{"formula": "bare Ru(0001) slab", "case": "surface Ru atom (bonded to 9 Ru, and to Zn of the adsorbate; level with the adsorbate-free surface's top heavy atom; one of 3 alike) beside the adsorbed product of the step ZnEt2 → ZnEt* + Et*, θ = 0.99 nm⁻²", "xc": "r2SCAN+rVV10", "remark": "the product may have lower forms", "shortest Ru–Ru bond length [Å]": 2.58, "longest Ru–Ru bond [Å]": 2.75, "substrate–adsorbate bond distance d(Ru–Zn) [Å]": 2.66}